First-principles data

With GGA-PBEsol, we obtain for a neutral palladium-site vacancy in Pd3Te8 in R-3, No. 148 (33-atom cell, Pd-rich) a formation energy E_f of 1.43 eV.
Calculations on a sheet of ZrSSe in P2/m (2 layers) with r²SCAN+rVV10 yield a cleaving energy of 0.31 J/m2.
With HSE, we obtain for nitrogen at the carbon position (next to 4 Si) in Ta2TiSi2C5 in P3m1, No. 156 (1 in 15) a substitution energy E_sub of -0.86 eV.
Calculations on PtAuAg2(11-20) in P-6m2, No. 187 (5.6 Å film) with LDA yield an E_vac − EF of 4.72 eV.
Calculations on VRuTe3 in R-3 with AM05 yield a calculated band-gap energy of 0.00 eV.
With GGA-PBEsol, we obtain for lead at the silver position in stannite-type Ag2ZnSnS4 (1 in 8) a substitution energy E_sub of 0.58 eV.
With r²SCAN+SOC, we obtain for PdAuIn(11-20) in R-3m, No. 166 (8.8 Å film) (remark: doubtful: it includes the strain energy of another functional's geometry) an E_surf of 0.83 J/m2.
With TASK, we obtain for palladium at the indium position in hexagonal InGaO3 (1 in 8) a M_tot per cell of 1 Bohr magnetons and a largest local magnetic moment (spin contribution) of 0.632 Bohr magnetons.